[HSE06-D3(BJ)//r2SCAN+rVV10] silanol-terminated SiO₂(101) in the α-cristobalite structure, αOH = 4.9 OH/nm² (single silanols only), reaction O-Co(C5H5)* + MeOH → O-Co(OMe)* + CpH (co-reactant's ligand exchange; following O-H* + CoCp2 → O-Co(C5H5)* + CpH; the grafted Co is bonded to one O and one OH of the surface), 1.63 nm² cell (remark: r2SCAN+rVV10 missed its lab check on barriers; a spin crossing wasn't calculated; its electronic state is in doubt; the reference surface isn't in its lowest form; the reference surface relaxed to a lower form): Ea (relative to the adsorbed state) = 0.69 eV, overall reaction barrier, maximum energy rise from any state to a subsequent state, including product desorption = 1.03 eV